At the r2SCAN+rVV10 level, NF3 on an a-SiO2 surface with an OH density of 4.1 nm⁻² (non-dissociative adsorption, θ = 0.69 nm⁻²) (remark: one small patch, and a learned potential made the glass; the surface is metastable, as it has a lower form; at best metastable, as a reacted form is lower in r2SCAN+rVV10) shows a deformation energy of the substrate of 0.00 eV, an E_def(adsorbate) of 0.00 eV, an adsorbate-slab interaction energy, excluding deformation energies of -0.38 eV, a ΔE_c,nl on adsorption (nonlocal dispersion term) of -0.26 eV, a change in zero-point vibrational energy on adsorption of 0.02 eV and a maximum harmonic frequency of the adsorbate of 1038 1/cm.